Q: What does r2SCAN+rVV10 give for tetragonal K₄TlCl₅ (I4/m)?
A: The elastic constant (C16) is 8.8 GPa.

Q: What does DFT (r2SCAN) give for La6CO5 (C2/m)?
A: The elastic constant (C11) is 208 GPa, the elastic constant (C12) is 78.4 GPa, the elastic constant (C13) is 89.2 GPa, the elastic constant (C22) is 210 GPa, the elastic constant (C23) is 89.2 GPa and the elastic constant (C33) is 199 GPa.

Task: estimate the DFT (r2SCAN) result for monoclinic SrCuCrS₃ (P2₁/m).
Answer: elastic constant (C11) 81.7 GPa, elastic constant (C12) 39.7 GPa, elastic constant (C13) 51.4 GPa, elastic constant (C22) 156 GPa, elastic constant (C23) 36.3 GPa and elastic constant (C33) 132 GPa

Task: estimate the r2SCAN+rVV10 result for monoclinic Tl₂ZnI₄ (P2₁).
Answer: elastic constant (C46) -0.6 GPa